Cd₂Se₃S (space group P2₁, monoclinic) by r²SCAN → theoretical density 5.71 g/cm^3, energy above the convex hull of competing phases 63 meV atom⁻¹, cohesive energy per atom 2.57 eV atom⁻¹
sodium iodate (space group R3c, rhombohedral) by r2SCAN, of the electrons alone, at long wavelengths → Δn 0.089, optical index n 1.833 [experiment: NaIO3 (orthorhombic, Pnma): refractive index = 1.58 (at 589 nm, least principal value)]
half-Heusler TaFeSb (space group F4̄3m, cubic) by r²SCAN → volume 17 Å³ per atom
In₄GaAl₃Te₈I₄Br₄ (space group P3m1, trigonal) by r2SCAN+rVV10 → enthalpy of formation -0.6 eV atom⁻¹
SrMn(CO₃)₂ (space group P1̄, triclinic) by r2SCAN+U → calculated E_gap 4.3 eV
CaCu₂Ga₈ (space group I4/mmm, tetragonal), start: r²SCAN by G₀W₀@r2SCAN → inelastic lifetime τ of 2 eV electrons in the G0W0 approximation 14.5 fs, G0W0 electron inelastic scattering length at 2 eV 9.1 nm, hot-hole lifetime at 2 eV (G0W0) 11.6 fs, hot-hole inelastic mean free path λh at 2 eV from one-shot GW 9.0 nm, G0W0 electron inelastic scattering length at 5 eV 1.8 nm
NaAu₂Tl (space group P6₃/mmc, hexagonal), (213̄0) slab by r²SCAN → workfunction 3.6 eV
HgBe₃Te₄ (space group P4̄m2, tetragonal), temperature: 300 by Boltzmann equation in PET-MAD, on a structure that the potential relaxed and DFT didn't → isotropic average of the lattice thermal conductivity κl at room temperature from MLP-based BTE calculations 4.68 W m⁻¹ K⁻¹, maximum directional lattice thermal conductivity κ_lat at room temperature (BTE with MLIP force constants) 5.97 W m⁻¹ K⁻¹, lattice thermal conductivity along the least conductive direction at room temperature (BTE, machine-learned potential) 2.08 W m⁻¹ K⁻¹, lattice thermal conductivity anisotropy ratio κ_max/κ_min at room temperature (BTE, machine-learned potential) 2.87, direction-averaged LTC in the isotopically pure limit at room temperature (MLP-based phonon BTE) 4.89 W m⁻¹ K⁻¹, mean relative phonon linewidth at room temperature (BTE, machine-learning potential) 1.31 %
Be₅C₂N₆ (space group C222, orthorhombic) by HSE → calculated minimum direct band gap 4.32 eV, theoretical density 3.20 g/cm^3, energy above the convex hull of competing phases 452 meV atom⁻¹
YCo₂B₂ (space group I4/mmm, tetragonal) by GGA-PBEsol → enthalpy of formation -0.6 eV atom⁻¹
HgIn2S3I2 (space group C2) by r2SCAN+rVV10 → volume 31 Å³ per atom
zircon-type NbBO₄, temperature: 300 by r²SCAN → lattice thermal conductivity along [001] at room temperature obtained by solving the BTE with r2SCAN force constants 46.22 W m⁻¹ K⁻¹
CdGa₄P₄S (space group R3m, rhombohedral), temperature: 300 by r²SCAN → lattice thermal conductivity along [001] at room temperature obtained by solving the BTE with r2SCAN force constants 11.11 W m⁻¹ K⁻¹
Ti4B4CN (space group R-3m) by r²SCAN → magnetization M 0.0 μB per atom
Ag₂BaSnTe₄ (space group Ama2, orthorhombic), temperature: 300 by Boltzmann equation in PET-MAD, on a structure that the potential relaxed and DFT didn't → isotropic average of the lattice thermal conductivity κl at room temperature from MLP-based BTE calculations 0.55 W m⁻¹ K⁻¹, maximum directional lattice thermal conductivity κ_lat at room temperature (BTE with MLIP force constants) 0.62 W m⁻¹ K⁻¹, lattice thermal conductivity along the least conductive direction at room temperature (BTE, machine-learned potential) 0.43 W m⁻¹ K⁻¹, lattice thermal conductivity anisotropy ratio κ_max/κ_min at room temperature (BTE, machine-learned potential) 1.43, direction-averaged LTC in the isotopically pure limit at room temperature (MLP-based phonon BTE) 0.55 W m⁻¹ K⁻¹, mean relative phonon linewidth at room temperature (BTE, machine-learning potential) 6.34 %
GaAl₄N₅ (space group R3m, rhombohedral), temperature: 300, grain: 20 by Boltzmann equation in r2SCAN → average phonon linewidth-to-frequency ratio at room temperature from the Boltzmann transport equation with r2SCAN 0.21 %, Wigner coherence term as a fraction of the total lattice thermal conductivity at room temperature (r2SCAN, Boltzmann transport) 0.36 %
TlPbTa₂O₅F₃ (space group P2₁/c, monoclinic) by r²SCAN → calculated E_gap 3.4 eV
AgUS₃ (space group R3̄, rhombohedral) by r²SCAN → magnetization M 0.0 μB per atom
Bi₆Sn₄Te₅ (space group P3̄m1, trigonal) by r2SCAN+rVV10 → enthalpy of formation -0.2 eV atom⁻¹
ReB (space group P-6m2), (11-21) surface by r²SCAN → workfunction 4.2 eV
Ag3Mg2AuGe2Te8 (space group P-4), (110) surface by r2SCAN+rVV10 → surface energy γ 0.5 J/m²
aluminum orthovanadate (space group Cmcm, orthorhombic), temperature: 300 by Boltzmann equation in the hybrid HSE06 → mean phonon thermal conductivity at room temperature from Boltzmann transport with the HSE06 hybrid functional 20.67 W m⁻¹ K⁻¹, HSE06 lattice thermal conductivity along the least conductive direction at room temperature 17.2 W m⁻¹ K⁻¹, anisotropy factor κ_lat(max)/κ_lat(min) at room temperature from the BTE with the HSE06 hybrid functional 1.43, average phonon broadening relative to mode frequency at room temperature from the BTE with the HSE06 hybrid functional 0.98 %, HSE06 BTE fraction of phonon thermal conductivity arising from intermode tunneling at room temperature 1.91 %
V₄C₂P (space group Cmcm, orthorhombic), spin-orbit: if heavy by r²SCAN → logarithmic average phonon frequency ω_log 26.9 meV, defect-free London length λL calculated with r2SCAN, including the spin-orbit correction if any 88 nm, clean-limit coherence length (r2SCAN, with any SOC correction) 45 nm, relative spread of the superconducting gap over the Fermi surface (r2SCAN, with any SOC correction) 42 %, λ⟨ω²⟩ (r2SCAN, with any SOC correction) 805 meV²
Lu₂Ni₂O₇ (space group Fd3̄m, cubic) by r2SCAN+U → magnetization M 0.0 μB per atom